Simulation summary

Calculations on the magnesium indium tin arsenide MgIn2SnAs4 (Aem2) with PET-MAD-S 1.6 (machine-learned potential) yield a volume of 28.1 Å³ per atom.
With DFT-r2SCAN, we obtain for the Rh-Cu-Al compound RhCu4Al5 (C2/m) (+4.5% equibiaxial strain in (010)) a volume of 14.7 Å³ per atom.
With DFT-r2SCAN, we obtain for the Fe-Co compound FeCo7 (P-6m2) a net moment of 1.89 μB per atom.
Calculations on the rubidium chromium oxide Rb3CrO8 (I-42m) (in the unit cell of K3CrO8) with RS-DDH yield a largest spin moment on one atom of 1.379 μB.
With MACE-MPA-0 (machine-learned potential), we obtain for the titanium cobalt nickel silicide TiCo2NiSi5 (P3m1) a shear modulus (Hill average) of 59.29 GPa, a Young's modulus (Hill average) of 159.2 GPa, an elastic constant C11 of 257.8 GPa, an elastic constant C12 of 128.0 GPa, an elastic constant C13 of 117.4 GPa and an elastic constant C33 of 273.4 GPa.
Calculations on the Sc-Au-Ag compound Sc3Au2Ag (P4/mmm) with mBEEF yield a volume of 19.5 Å³ per atom.
Calculations on the silver cadmium bismuth oxide Ag3Cd2BiO6 (C2/m) with DFT-PBEsol yield an energy of formation of -0.69 eV per atom.
Calculations on V2WSiGe5 (P1) (uniaxial strain ∥ [010]: -2.4%) with DFT-r2SCAN yield a volume of 14.1 Å³ per atom.
Calculations on SbCr2AlO6 (R3) with DFT-r2SCAN yield a mean electron mass of 1.68 electron masses.
Calculations on the Ni-Cu-Al compound Ni3CuAl2 (P3m1) (-2.4% equibiaxial strain in (11-20)) with DFT-r2SCAN (remark: doubtful) yield an energy relative to the unstrained cell of 13.10 meV/atom.
With DFT-PBEsol, we obtain for Bi-IV (Cmce) (+4.5% uniaxial strain along [001]) (remark: doubtful) a density of states within about 0.2 eV of the Fermi level of 0.604 states/eV per atom and an energy relative to the unstrained cell of 9.781 meV/atom.
With DFT-r2SCAN, we obtain for the Hf-Ru-Cu compound HfRu2Cu (P4/mmm) (under 12 GPa pressure) (remark: doubtful) a mean Fermi velocity of 3.734 10⁵ m/s.